Simulation summary

| crystal | symmetry | functional | formation energy [eV atom⁻¹] |
|---|---|---|---|
| Pb1 Se2 Te2 Zn3 | Cm, monoclinic | DFT (LDA) | -0.3 |
| Ag4 As2 Ca1 | R-3m, rhombohedral | r2SCAN+D3(BJ) | -0.4 |
| CdHgZn2Te3Se | Cm | hybrid DFT (HSE06) | -0.5 |
| Nb1 Ta1 Ti1 | I4mm, tetragonal | DFT (r2SCAN) | 0.1 |
| AuGaTeSe | I212121 | PET-OMat-S (machine-learned potential) | -0.3 |
| Au2 S4 Si1 Zn1 | I-42m, tetragonal | r2SCAN+SOC | -0.4 |
| AlIn3SnO8 | Cm | DFT-PBEsol | -1.9 |
| TiV2Si6 | C222 | BEEF-vdW | -0.5 |